First-principles data

Al7BN8 in Cm, monoclinic, silver substitutional on boron (Ag_B), ordered alloy | r²SCAN with HSE06 band edges | highest thermodynamically stable charge state: 1 e | lowest stable charge state: -2 e